First-principles data

| Crystal | Space group | Case | Method | Mean distance to the closest neighbouring atom [Å] | Ti-site bond length averaged over the 8 nearest neighbours [Å] |
|---|---|---|---|---|---|
| TiS2 | Fm-3m | on the lattice of ZrS2 | PBEsol | 2.677 | 2.677 |